First-principles data

compound  space group  system  functional  intraband plasma energy ħω_p [eV]
PdRu2Zr3  P-3m1, trigonal  wavelength: 633, thickness: 10  PBE, from the optical spectrum  4.09
BaPd2Sb2  I4/mmm, tetragonal  -  r2SCAN+rVV10, from the optical spectrum  4.94